DFT results

Q: What does r²SCAN give for Ta$_3$In in Pm-3n, cubic?
A: The heat of formation is 0.07 eV per atom.

Task: estimate the r²SCAN result for TiCd3 in P63/mmc (remark: the magnetic order is undecided).
Answer: highest magnetic moment on any atom 1.10 μ_B, magnetisation μ$_{0M}$ 0.21 T and Fermi-level spin polarization magnitude 5 %

Task: estimate the r²SCAN result for MnCu$_5$Sn$_2$ in Amm2, orthorhombic.
Answer: magnetic moment 0.00 μ_B/atom

Task: estimate the r²SCAN result for the (221) surface of W2MoN3 in P4/mmm.
Answer: electron work function 4.24 eV

Q: What does r²SCAN give for ZrTiGe in P4/nmm, tetragonal?
A: The magnetic moment is 0.00 μ_B/atom.

Q: What does r²SCAN+rVV10 give for Sc$_2$SnSe$_4$ in Pnma, orthorhombic?
A: The calculated smallest direct gap is 1.28 eV.

Q: What does r²SCAN give for LaAc$_2$GaN$_3$ in R-3m, rhombohedral?
A: The heat of formation is -1.23 eV per atom.

Task: estimate the r²SCAN result for ThCoGeN in P4/nmm, tetragonal (elements: metals) (remark: another defect is cheaper).
Answer: lowest antisite pair formation energy 2.56 eV

Q: What does r²SCAN give for LaSn2Se2I3 in Cmcm?
A: The heat of formation is -1.10 eV per atom.

Task: estimate the r²SCAN+rVV10 result for GdIn$_{17}$As$_6$Se$_{36}$ in P1, triclinic.
Answer: average volume per atom 26.1 Å^3/atom

Q: What does r²SCAN give for Ta$_4$Au$_4$C$_3$ in R-3m, rhombohedral?
A: The average volume per atom is 14.3 Å^3/atom.

Task: estimate the r²SCAN result for Nb3GaSi5 in P3121.
Answer: magnetic moment 0.00 μ_B/atom

Q: What does HSE06 give for Cu$_2$Te$_2$Se in P-1, triclinic?
A: The calculated bandgap is 0.00 eV.

Task: estimate the r²SCAN+D4 result for Pt$_3$Te in I4/mmm, tetragonal.
Answer: average volume per atom 19.3 Å^3/atom

Q: What does r²SCAN give for Nb$_6$PbTe in Cmcm, orthorhombic?
A: The average volume per atom is 22.1 Å^3/atom.

Q: What does r²SCAN give for the (001) surface plane of Ni$_4$PtB$_2$S in I4/mcm, tetragonal (spin polarisation off) (remark: perhaps lowered by a distortion)?
A: The specific surface energy is 0.56 J/m².